Calculated properties

CaIn2Po4 (space group No. 97) | hybrid DFT (HSE06) | calculated smallest direct gap: 0.981 eV
Mg2Hg2SSe3 (space group No. 156) | hybrid DFT (HSE06) | calculated smallest direct gap: 1.016 eV | shear modulus (Hill average): 17.02 GPa | Young's modulus (Hill average): 46.03 GPa | elastic constant C11: 76.35 GPa | elastic constant C12: 43.76 GPa | elastic constant C13: 35.69 GPa
Sc2Al3BN6 (space group No. 146), +1% equibiaxial strain in (0001) | hybrid DFT (HSE06) | calculated smallest direct gap: 4.620 eV
Si2C3 (space group No. 12), uniaxial strain ε = +2% along [100] | hybrid DFT (HSE06) | calculated smallest direct gap: 2.705 eV